formula, symmetry, functional, cell volume per atom [Å³/atom]
BaLaB2O6, R-3, r2SCAN meta-GGA, 15.7